First-principles data

[PBEsol] trigonal Mg8Ca3Sr (P3m1, #156): average DOS within approximately ±0.4 eV of the Fermi level = 0.696 states/eV per atom, ΔE_mix vs. P63/mmc CaMg2 and P63/mmc SrMg2 = 2.550 meV per atom
[PBEsol] (100)-oriented tetragonal FeLaSi surface (P4/nmm, #129), film 6.1 angstroms in thickness: avg. NN distance rNN = 2.451 Å, z_max − z_min of the slab's atomic positions = 4.446 Å, shortest nearest-neighbor distance = 2.264 Å
[HSE06@PBE] monoclinic Ge4Si (C2/m, #12): calculated bandgap energy = 0.88 eV; vs experiment: Ge0.8Si0.2 (alloy, Fd-3m): band gap 0.86 eV (single crystal)
[PET-OMAD-S (machine-learned potential)] ZrSnS4 (Imma), (110) surface, 5.1 Å film: γ_surf = 0.41 J/m2